Simulation summary

Cs1 Rb1 S4 Y2 (space group P$\bar{6}$m2) / r²SCAN+rVV10 shifted to the HSE06 gap / direct-transition absorption onset at α = 1 × 10⁴ cm⁻¹: 3.91 eV / calculated E$_{onset}$ − E$_g$: 0.69 eV / direct-transition absorption onset at α = 10 × 10⁴ cm⁻¹: 4.00 eV / direct contribution to the absorption coefficient at 589 nm: 0.00 per μm / ideal solar conversion efficiency of a 0.5 micron thick PV cell without phonon-assisted absorption: 0.1 %
Co1 Pt1 (space group Cmcm) / DFT-r2SCAN / σ$_{abs}$/V for a small spherical nanoparticle in water at λ = 400–700 nm: 11 μm²/μm³ / σ$_{abs}$/V for a small spherical nanoparticle in water at λ = 700–1350 nm: 3.4 μm²/μm³
ordered ScIn$_{1.5}$Al$_{0.5}$ (space group Cmmm) / DFT-r2SCAN / Sc 3d projected DOS at the Fermi level (states/eV per Sc atom): 0.82 / In 5s projected DOS at the Fermi level (states/eV per In atom): 0.040 / In 5p projected DOS at the Fermi level (states/eV per In atom): 0.22 / Al 3p projected DOS at the Fermi level (states/eV per Al atom): 0.27
Ca2 Cl6 Na1 Tl1 (space group R3) / r²SCAN+SOC / spin splitting ΔE$_{VB}$: 3 meV / conduction band spin-splitting energy: 42 meV / conduction-band spin-splitting coefficient α: 0.28 eV Å
Tl6WO12 (space group R-3) / DFT-r2SCAN / shortest W–O bond length: 1.93 Å / shortest Tl–O bond length: 2.13 Å
F6 Pa1 Pd1 (space group P$\bar{1}$) / r²SCAN+rVV10 / volume magnetization μ$_{0M}$: 0.099 T
Na3Cu2O4 (space group P21/c) / DFT-HSE06 / maximum absolute local magnetic moment on Cu (atomic-sphere integration): 0.69 μ_B
Cs1 I4 (space group P2$_1$/c) / r²SCAN+rVV10 / ΔH$_f$: -0.77 eV/atom
Ag2 Y3 (space group I4/mmm) / DFT-r2SCAN / ρ × λ (worst axis): 150 ×10⁻¹⁶ Ω m²
Al2 C1 Ni1 Sc3 (space group Fd$\bar{3}$m) / DFT-r2SCAN / average volume per atom: 15.8 Å^3/atom
B2 Mn1 O6 Si1 (space group R$\bar{3}$) / r²SCAN+U / average Bader volume per Mn atom: 9.9 Å^3 / average Bader volume per Si atom: 2.5 Å^3 / average Bader volume per B atom: 1.4 Å^3 / average Bader volume per O atom: 11.9 Å^3
AgMoTeO6 (space group P-31c) / DFT-r2SCAN / ΔH$_f$: -1.25 eV/atom
Al1 Au3 Y2 (space group Fmmm) / DFT-r2SCAN / Y 4d projected DOS at the Fermi level (states/eV per Y atom): 0.92 / Au 5d projected DOS at the Fermi level (states/eV per Au atom): 0.081 / Al 3p projected DOS at the Fermi level (states/eV per Al atom): 0.74
Au2 Cu1 F8 (space group P2$_1$/c) / DFT-r2SCAN / ΔH$_f$: -1.37 eV/atom
stibivanite-2O (VSb$_2$O$_5$) / r²SCAN+U / shortest V–O bond length: 1.60 Å / shortest Sb–O bond length: 1.99 Å
Ag1 O4 S1 (space group P$\bar{1}$) / DFT-r2SCAN / magnetization M: 0.00 μB/atom
Ac2 Ge1 Mo1 O8 (space group I$\bar{4}$) / r²SCAN shifted to the HSE06 gap / refractive index perpendicular to the c axis at 589 nm: 2.07 / refractive index along the c axis at 589 nm: 2.01
Ag2 O4 Rb1 V1 (space group I$\bar{4}$2m) / DFT-r2SCAN / average Bader volume per Rb atom: 22.1 Å^3 / average Bader volume per Ag atom: 19.8 Å^3 / average Bader volume per V atom: 7.5 Å^3 / average Bader volume per O atom: 14.3 Å^3
Br1 Cl5 Fe1 (space group C2) / DFT-HSE06 / maximum absolute local magnetic moment on Fe (atomic-sphere integration): 3.59 μ_B / maximum absolute local magnetic moment on Cl (atomic-sphere integration): 0.16 μ_B
CoO2 (space group Pnnm) / r²SCAN+U / ΔH$_f$: -0.89 eV/atom
ordered CoSb$_{0.5}$As$_{0.5}$ (space group Pmma) / DFT-r2SCAN / ΔH$_f$: -0.03 eV/atom
Au3 Cu1 Zn4 (space group R$\bar{3}$m) / DFT-r2SCAN / D(E$_F$): 0.24 per eV per atom
Be1 Cs1 P1 (space group C2/m) / r²SCAN+rVV10 / calculated smallest direct band-gap energy E$_g$,dir: 2.40 eV
Cu1 Mg6 Rh2 (space group P4$_2$/mnm) / DFT-r2SCAN / ΔH$_f$: -0.28 eV/atom